[transition-state theory on ωB97M-V//r2SCAN+rVV10] methylated amorphous SiO2 (a model of SiOCH), with 2.8 Si-CH3 and 1.4 OH per nm², methanesulfonic acid adsorbed, 1.45 nm² cell (remark: not checked against measurements; one patch of a glass that a learned potential made; the slab may have a lower form): activation energy of non-dissociative desorption at 250 °C (Arrhenius) = 0.90 eV, log10 of the molecular desorption rate constant in s⁻¹ at 150 °C = 7.0, log10 of the molecular desorption rate constant in s⁻¹ at 250 °C = 9.0, log10 of the molecular desorption rate constant in s⁻¹ at 350 °C = 10.4, log10 of the molecular desorption rate constant in s⁻¹ at 450 °C = 11.4